Computed values

| Compound | Symmetry | Case | Theory | Remark | Migration barrier at a hydrostatic volumetric strain of -1.5% [eV] | Migration barrier at a hydrostatic volumetric strain of +1.5% [eV] | Migration energy at -2% biaxial strain in the (001) plane [eV] | Migration energy at +2% biaxial strain in the (001) plane [eV] | Minimum hopping barrier among orientations at ε = -1% under uniaxial stress σ ∥ [100] [eV] | Minimum hopping barrier among orientations at ε = +1% under uniaxial stress σ ∥ [100] [eV] |
|---|---|---|---|---|---|---|---|---|---|---|
| wurtzite BeO | P63mc | Hf migration by the interstitial mechanism, path: the lowest for long-range travel within one plane, charge +4 | r²SCAN | a rival form or path lies close; not checked against measurements | 2.156 | 2.100 | 1.694 | 2.476 | 2.003 | 2.121 |